DFT results

formula & theory & remark & activation energy E$_a$ (reference: reactants adsorbed separately) [eV] \\
\hline
CH$_3$C(C)C(CH$_2$)CH$_2$ + O → CH$_3$C(C)C(CH)CH$_2$ + OH reaction with all species adsorbed on Ru(10$\bar{1}$5) & RPBE//rev-vdW-DF2 & a much lower path may exist & 2.19 \\
HCOOH + Cl → HCOO + HCl reaction with all species adsorbed on Mo(321) & RPBE//rev-vdW-DF2 & - & 1.64 \\